Computed values

- wurtzite AlN, calcium–hafnium defect pair (Ca_Al–Hf_Al), charge +1, spin 1/2, about C1 symmetry, nucleus: Al with 4 N at 1.85 to 1.94 Å, 1.94 Å from the atom with the most spin: r2SCAN on HSE06 geometries quadrupole coupling eQVzz/h of ²⁷Al 8.93 MHz, net spin on the atom (in its Voronoi cell) -0.002 electrons
- corundum (Al₂O₃), gallium–vacancy defect pair (Ga_Al–V_Al), charge -1, spin 1, about C1 symmetry, nucleus: Al with 6 O at 1.89 to 1.94 Å, part of the defect, 3.74 Å from the atom with the most spin: DFT-HSE06 quadrupole coupling eQVzz/h of ²⁷Al 3.84 MHz, field-gradient asymmetry η 0.43, net spin on the atom (in its Voronoi cell) 0.000 electrons